Computed values

* tetragonal Na2PdH4 (I4/mmm): DFT (PBE) bulk modulus K 22 GPa
* monoclinic Ca4MnO5 (C2/m), double counting: following, kelvin: 600: PBEsol+DMFT at 600 K, paramagnetic PM-phase electronic gap within DMFT 4.8 eV, largest persistent on-site moment along one axis in the paramagnetic DMFT solution 4.9 μ_B, max. local √⟨m_z²⟩ (DMFT) 4.88 μ_B
* orthorhombic V2O3 (Ibca): DFT (r2SCAN) maximum on-site magnetic moment 1.58 μ_B, μ_0M 0.91 T, magnitude of the spin polarisation P at the Fermi energy 100 %, E(lowest non-FM order) − E(FM) 9 meV per magnetic atom; vs measured: V2O3 (phase not stated): ordered moment = 1.2 μB (for V, antiferromagnetic phase)
* orthorhombic Li2Si2O5 (I222): DFT (r2SCAN) calculated direct band gap 6.08 eV